First-principles data

Crystal	Symmetry	System	Functional	Remark	Result
gaseous OsO2Cl	-	name: chlorodioxoosmium	ωB97X-D3(BJ)	-	Os Hirshfeld charge 0.55 e; charge on each oxygen atom by Hirshfeld partitioning -0.23 e; Cl Hirshfeld charge -0.09 e; Hirshfeld spin density on Os 0.67; Hirshfeld spin density on each oxygen atom 0.09; Hirshfeld spin density on Cl 0.15
Be-doped m-HfO2 (P21/c), 9.38 cat% Be, with 4.69% compensating O vacancies	-	fully relaxed Hf29Be3O61 supercell, one special quasi-random structure	DFT-LDA	-	average low-frequency dielectric constant at constant strain 16.0; smallest principal value of ε_r^S (static) 14.0; intermediate principal value of the clamped static dielectric tensor 16.5; largest principal static dielectric constant at fixed strain 17.4
random wurtzite Ga0.75Sc0.25N alloy	-	-	r2SCAN meta-GGA	-	a 3.273 Å; lattice constant c 5.207 Å; average Ga-N bond length 1.960 Å; average N-Sc bond length 2.078 Å
B-Ta2O5	C2/c	Mn on Ta's site, with the pure elements as reservoirs	HSE06 hybrid DFT	a hybrid suits this metal reservoir poorly; not checked against measurements	E_form at the VBM (q = -2) 10.40 eV; E_form at the VBM (q = -3) 13.60 eV